With GGA-PBE, we obtain for trigonal YGaAl2N4 (P3m1) (-3% uniaxial strain along [0001]) a volume per atom of 12.5 Å³ per atom.